Computed values

Q: What does r²SCAN + SOC give for K4Sr(CN2)3 [Im-3m]?
A: The valence split off energy is 0.012 eV, the valence spin splitting is 0.00 meV, the valence spin splitting coefficient α is 0.00 eV Å, the conduction spin splitting is 0.00 meV and the conduction spin splitting coefficient α is 0.00 eV Å.

Task: estimate the r²SCAN result for RuScSrO6 [P312].
Answer: field gradient Vzz (O) -4.56 ×10²¹ V/m², field gradient's asymmetry (O) 0.76, quadrupole coupling size (O) 2.82 MHz and highest NQR line (O) 0.777 MHz